Computed values

## Cr2 Na6 O7 in Pc, no. 7
PBE+U results
E<sub>f</sub>: -1.92 eV/atom

## As2 Li2 Mg3 S1 in P4/mmm, no. 123
GGA-PBE results
E<sub>f</sub>: -0.76 eV/atom

## Al2 As1 In1 P2 in Imm2, no. 44
PET-OMAD-S (machine-learned potential) results
E<sub>f</sub>: -0.41 eV/atom

## Br2 Cl1 K3 in P3m1, no. 156, P3m1 order with 31% unlike pairs
GGA-PBEsol results
E<sub>f</sub>: -1.86 eV/atom

## hexagonal WSi<sub>2</sub> in P6<sub>4</sub>22, no. 181
GGA-PBE results
E<sub>f</sub>: -0.27 eV/atom
experimental value: WSi2 (I4/mmm): formation enthalpy = -91.8 kJ/mol

## FePtNi2 in Pmmm
MACE-MPA-0 (machine-learned potential) results
E<sub>f</sub>: -0.10 eV/atom

## Al1 In1 Sb2 in P-4m2, no. 115
GGA-PBEsol results
E<sub>f</sub>: -0.09 eV/atom

## O8 Ti3 V1 in C2/m, no. 12
WC results
E<sub>f</sub>: -3.11 eV/atom

## CoPtAl2 in P4/mmm
PET-OMat-S (machine-learned potential) results
E<sub>f</sub>: -0.77 eV/atom

## C2 Pb1 Si1 in Pmm2, no. 25
DFT-LDA results
remark: doubtful: it includes the strain energy of another functional's geometry
E<sub>f</sub>: 0.86 eV/atom

## TiTaSi2 in Pmmm
DFT-LDA results
E<sub>f</sub>: -0.46 eV/atom

## GaAlBN3 in P3m1
revPBE results
remark: doubtful: it includes the strain energy of another functional's geometry
E<sub>f</sub>: -0.48 eV/atom

## CaYSbS in P4/mmm
rev-vdW-DF2 results
E<sub>f</sub>: -1.67 eV/atom

## C4 Pb1 Si3 in P3m1, no. 156
PBEsol+SOC results
remark: doubtful: it includes the strain energy of another functional's geometry
E<sub>f</sub>: 0.39 eV/atom

## Ni2 Pd1 in P6<sub>3</sub>/mmc, no. 194
SevenNet-l3i5 (machine-learned potential) results
E<sub>f</sub>: 0.14 eV/atom

## HgBa2CdO4 in P4/mmm
GGA-PBEsol results
E<sub>f</sub>: -1.65 eV/atom